Computed values

ordered Hf0.5Zr0.25Ti0.25N [Pmmm], carbon substituting for nitrogen (C_N) (next to 4 Hf and 2 Ti), 1 in 16 / DFT-PBEsol / electronic density of states near the Fermi level (within about 0.4 eV): 0.329 states/eV per atom
MgNiH2 [P4/mmm], neutral hydrogen monovacancy (V_H), under +1% of biaxial strain in the (001) plane (on the ordered crystal's own axes), 32-atom cell / vdW-DF-cx / electronic density of states near the Fermi level (within about 0.4 eV): 0.174 states/eV per atom
TaSiC2 [P3m1] / vdW-DF-cx / electronic density of states near the Fermi level (within about 0.4 eV): 0.255 states/eV per atom
PtCuAl4 [R-3m], gallium substituting for aluminum (Ga_Al) (10-fold site), 1 in 16 / DFT-PBEsol / electronic density of states near the Fermi level (within about 0.4 eV): 0.343 states/eV per atom
Si4C [I-4m2], antimony substituting for silicon (Sb_Si) (site 5 of 5), 2.5% Sb / GFN1-xTB (tight binding) / electronic density of states near the Fermi level (within about 0.4 eV): 0.095 states/eV per atom
In2NAs [P-4m2], neutral arsenic monovacancy (V_As), 32-atom cell / DFT-PBEsol (remark: doubtful) / electronic density of states near the Fermi level (within about 0.4 eV): 0.178 states/eV per atom
Ta2NbN3 [Pmm2], neutral nitrogen monovacancy (V_N) (site 2 of 4), 24-atom cell / DFT-PBE / electronic density of states near the Fermi level (within about 0.4 eV): 0.228 states/eV per atom
Pt [Fm-3m] / DFT-PBEsol (remark: doubtful) / electronic density of states near the Fermi level (within about 0.4 eV): 1.477 states/eV per atom
Hf3TiN4 [Pmmm] / DFT-r2SCAN / electronic density of states near the Fermi level (within about 0.4 eV): 0.327 states/eV per atom
kappa-phase Hf9W4S, neutral hafnium on the tungsten site (Hf_W) (next to 6 Hf and 6 W), 28-atom cell / PBE+rVV10L / electronic density of states near the Fermi level (within about 0.4 eV): 0.827 states/eV per atom
CSi7 [P-4m2], boron substituting for silicon (B_Si) (site 2 of 4), 1 in 28 / DFT-PBEsol / electronic density of states near the Fermi level (within about 0.4 eV): 0.123 states/eV per atom
ordered HfS0.5SeTe0.5 [P3m1], arsenic substituting for sulfur (As_S), 1 in 4 / PBE+D3(BJ) / electronic density of states near the Fermi level (within about 0.4 eV): 0.224 states/eV per atom
ordered PdSe1.25S0.75 [R3] / optB86b-vdW / electronic density of states near the Fermi level (within about 0.4 eV): 0.564 states/eV per atom
BaRh2AsP [I4mm], neutral barium monovacancy (V_Ba), 25-atom cell / DFT-PBEsol / electronic density of states near the Fermi level (within about 0.4 eV): 0.529 states/eV per atom
WGeSi [I4mm], neutral germanium monovacancy (V_Ge), under -1% of biaxial strain in the (001) plane, 27-atom cell / DFT-PBE / electronic density of states near the Fermi level (within about 0.4 eV): 0.339 states/eV per atom
HfTi2N3 [P-3m1], neutral nitrogen monovacancy (V_N) (next to 3 Hf and 3 Ti), 24-atom cell / DFT-r2SCAN / electronic density of states near the Fermi level (within about 0.4 eV): 0.400 states/eV per atom